Computed values

Q: What does r2SCAN+rVV10 give for Y<sub>6</sub>SnTe<sub>3</sub>S<sub>2</sub> (C2/m)?
A: The average Bader volume of Y is 16.7 Å³, the average Bader volume of Sn is 39.6 Å³, the average Bader volume of Te is 39.8 Å³ and the average Bader volume of S is 28.9 Å³.

Task: estimate the DFT (r2SCAN) result for HfVB<sub>4</sub> (Immm).
Answer: average Bader volume of Hf 10.7 Å³, average Bader volume of V 9.1 Å³ and average Bader volume of B 8.5 Å³

Q: What does r2SCAN+rVV10 give for Sr19In8N7 (Fm-3m)?
A: The average Bader volume of Sr is 21.6 Å³, the average Bader volume of In is 48.1 Å³ and the average Bader volume of N is 20.9 Å³.

Task: estimate the r2SCAN+U result for Li<sub>2</sub>WF<sub>6</sub> (P4<sub>2</sub>/mnm).
Answer: average Bader volume of Li 3.0 Å³, average Bader volume of W 11.3 Å³ and average Bader volume of F 13.8 Å³